DFT results

[DFT (r2SCAN)] Ga4CO4 (Cmc2_1, #36): B/G = 2.08, longitudinal acoustic velocity = 6.48 km/s, shear wave velocity = 3.51 km/s, Debye velocity = 3.91 km/s, TD = 489 K, κph,min = 1.3 W/(m K)
[r2SCAN shifted to the HSE06 gap] triclinic Na4P4O12·4H2O: E_onset (direct absorption, α = 1/μm) = 7.66 eV, theoretical absorption onset relative to the band gap = 0.54 eV, E_onset (direct absorption, α = 10/μm) = 8.87 eV, direct optical absorption coefficient α at λ = 589 nm = 0.00 per μm, ideal solar cell efficiency η (thickness L = 0.5 μm, direct absorption) = 0.0 %
[DFT (r2SCAN)] La4Mg3Co (P4/mmm): optical absorption per unit volume of a small spherical particle in water between 400 and 700 nm = 19 μm²/μm³, optical absorption per unit volume of a small spherical particle in water between 700 and 1350 nm = 5.6 μm²/μm³
[r2SCAN+U] MnCrO3 (P-1, #2): bulk modulus K = 202 GPa